Calculated properties

P63/mmc Sc2O2S(0001) grown on R-3c Al2O3(0001) by r2SCAN+rVV10 with HSE06 band edges -> valence offset (film less substrate) 0.875 eV, conduction offset (film less substrate) -4.08 eV
Pmmn Cu3Ge(100) grown on P42/mnm ZnF2(100) by r2SCAN+rVV10 (remark: this method failed a lab check: work of separation) -> work of separation 0.573 J/m²
In0.5625Ga0.4375As/In0.125Al0.875As0.6875Sb0.3125 on InP(001) by HSE06+SOC -> electron barrier from the first layer into the second 0.885 eV, hole barrier from the first layer into the second 0.0980 eV, calculated first layer's gap 0.601 eV, calculated second layer's gap 1.58 eV
Pnma MoO3(100) grown on P-31m BaSb2O6(10-12) by r2SCAN+rVV10 -> work of separation 0.295 J/m², shortest distance across 2.35 Å, interface dipole -0.269 eV
Pa-3 SrN2O6(100) grown on R-3m Ba2NF(10-14) by r2SCAN+rVV10 with HSE06 band edges -> valence offset (film less substrate) -4.37 eV, conduction offset (film less substrate) -0.427 eV
Cmmm BiTi8O7(010) deposited on P63mc PbI2(0001) [4H polytype] by r2SCAN+rVV10 with HSE06 band edges (remark: this method failed a lab check: a barrier's change between two metals on one substrate) -> electron barrier -0.609 eV, hole barrier 2.81 eV
WTeSe on ZrSe2 by r2SCAN+rVV10 -> binding energy 15.7 meV/Å², spacing 3.44 Å, interface dipole -0.105 eV
Cmcm NaAlF4(010) on Cmc21 BaZnF4(010) by r2SCAN+rVV10 with HSE06 band edges -> valence offset (film less substrate) -0.799 eV, conduction offset (film less substrate) 1.33 eV
Fm-3m ScN(100) grown on Fd-3m Y2Ti2O7(100) by r2SCAN+rVV10 with HSE06 band edges -> valence offset (film less substrate) 2.40 eV, conduction offset (film less substrate) -1.18 eV
InGaTeO6 (P321, trigonal) by r2SCAN+rVV10 -> bulk modulus 187 GPa
InAs/Al0.4375Ga0.5625As0.125Sb0.875 on InP(001) by HSE06+SOC -> electron barrier from the first layer into the second 1.11 eV, hole barrier from the first layer into the second -0.444 eV, calculated first layer's gap 0.319 eV, calculated second layer's gap 0.989 eV
GaSb0.9375As0.0625/AlAs interface grown on In0.486Ga0.514As(110) by HSE06+SOC -> electron barrier from the first layer into the second 0.0809 eV, hole barrier from the first layer into the second 1.36 eV, calculated first layer's gap 0.382 eV, calculated second layer's gap 1.83 eV
P-3m1 MgCl2(0001) grown on I-4 InPS4(100) by r2SCAN+rVV10 with HSE06 band edges -> valence offset (film less substrate) -1.56 eV, conduction offset (film less substrate) 1.98 eV
In0.125Al0.3125Ga0.5625N/AlN interface grown on GaN(0001) by HSE06+SOC (remark: this method failed a lab check: barrier for holes) -> hole barrier from the first layer into the second 0.474 eV
TiN(001) on Mg2SiO4(100) (olivine structure) by r2SCAN+rVV10 -> spacing 2.10 Å
DyCo2Si2 (I4/mmm) by r2SCAN meta-GGA -> shear modulus 110 GPa, Young's modulus 268 GPa
F-43m CdSe(110) grown on F-43m InAs(110) by r2SCAN+rVV10 -> work of separation 1.14 J/m², shortest distance across 2.60 Å, interface dipole 0.227 eV
R-3m LiPb(10-11) on Fm-3m NaCl(100) by r2SCAN+rVV10 (remark: this method failed a lab check: work of separation) -> work of separation 0.271 J/m²
I-42d CuInSe2(110) grown on F-43m CuI(110) by r2SCAN+rVV10 with HSE06 band edges -> valence offset (film less substrate) 0.0536 eV, conduction offset (film less substrate) -1.76 eV
Fd-3m MgAl2O4(110) grown on Pm-3m PbTiO3(110), lattice match 2 by r2SCAN+rVV10 with HSE06 band edges -> valence offset (film less substrate) -0.864 eV, conduction offset (film less substrate) 3.70 eV
TaAl (R-3m, rhombohedral) by r2SCAN meta-GGA -> net moment 0.00 μB/atom
Cmcm InBr(110) grown on R-3c Al2O3(01-12) by r2SCAN+rVV10 -> work of separation 0.621 J/m², shortest distance across 2.39 Å, interface dipole 0.665 eV
Ta3WC3 (R3m), partner: Cu(111) by r2SCAN meta-GGA -> work of adhesion to Cu(111) by r2SCAN 2.22 J/m², wetting ratio with Cu(111) by r2SCAN 0.71
P-3m1 HfS2(0001) on P63/mmc BN(0001) by r2SCAN+rVV10 -> work of separation 0.303 J/m², shortest distance across 3.34 Å, interface dipole 0.238 eV
P42/mnm MgF2(110) grown on Pnma BaCeO3(010) by r2SCAN+rVV10 with HSE06 band edges -> valence offset (film less substrate) -3.54 eV, conduction offset (film less substrate) 2.19 eV
Pm-3m TiTc(111) on F-43m ZnS(111)A, fit 2 by r2SCAN+rVV10 (remark: this method failed a lab check: work of separation) -> work of separation 2.42 J/m²
Fm-3m SrCl2(111) grown on P63/mmc MoSe2(0001) by r2SCAN+rVV10 -> work of separation 0.202 J/m², shortest distance across 3.34 Å, interface dipole 0.0858 eV
Fm-3m KF(100) grown on I4mm Pb2ZrTiO6(110) [perovskite (100)] by r2SCAN+rVV10 -> work of separation 0.721 J/m², shortest distance across 2.07 Å, interface dipole -2.71 eV
interface between Pd(111) and brookite-structured TiO2(110) by r2SCAN+rVV10 with HSE06 band edges -> electron barrier 0.806 eV; vs lab value: Pd on TiO2: Schottky barrier for electrons = 0.67 eV (initial value in air, before hydrogen exposure)
Nb6AuIn (P4/mmm) by r2SCAN meta-GGA -> energy of formation -0.09 eV/atom
Zr2Te (P-62m), (11-20) surface by r2SCAN meta-GGA -> surface energy 0.92 J/m2
R-3m NaN3(11-20) grown on P63/mmc WS2(0001) by r2SCAN+rVV10 with HSE06 band edges -> valence offset (film less substrate) -0.266 eV, conduction offset (film less substrate) 3.47 eV